r2SCAN+rVV10 gives Pca2₁ HfO2 with La on 3.12% and V on 3.12% of the cation sites (unstressed, disorder represented by a single Hf30LaVO64 quasirandom cell) a mean La charge state from Bader partitioning, positive for electron loss of 2.14 e, a mean Hf charge state from Bader partitioning, positive for electron loss of 2.73 e, a mean V charge state from Bader partitioning, positive for electron loss of 2.36 e and a mean O charge state from Bader partitioning, positive for electron loss of -1.35 e.
r2SCAN+rVV10 predicts that antipolar orthorhombic (Pbca) ZrO2 with La on 6.25% of the cation sites and compensating vacancies on 1.56% of the O sites (clamped to the polar phase's (001) plane at -2% biaxial strain, in its own lowest orientation, one quasi-random Zr30La2O63 cell) has a mean La charge state from Bader partitioning, positive for electron loss of 2.14 e, a mean Zr charge state from Bader partitioning, positive for electron loss of 2.68 e and a mean O charge state from Bader partitioning, positive for electron loss of -1.34 e.
r2SCAN+rVV10 predicts that antipolar orthorhombic (Pbca) HfO2 with La on 6.25% of the cation sites and Ta on 6.25% of the cation sites (clamped to the polar phase's (001) plane at +2% biaxial strain, in its own lowest orientation, one quasi-random Hf28La2Ta2O64 cell) has a mean La charge state from Bader partitioning, positive for electron loss of 2.15 e, a mean Hf charge state from Bader partitioning, positive for electron loss of 2.73 e, a mean Ta charge state from Bader partitioning, positive for electron loss of 3.04 e and a mean O charge state from Bader partitioning, positive for electron loss of -1.36 e.
r2SCAN+rVV10 gives monoclinic (P21/c) HfO2 with La on 12.5% of the cation sites and compensating vacancies on 3.12% of the O sites, with the dopants filling adjacent cation planes in turn, normal to the polar phase's c axis (stress-free, Hf28La4O62 cell) a mean La charge state from Bader partitioning, positive for electron loss of 2.15 e, a mean Hf charge state from Bader partitioning, positive for electron loss of 2.71 e and a mean O charge state from Bader partitioning, positive for electron loss of -1.36 e.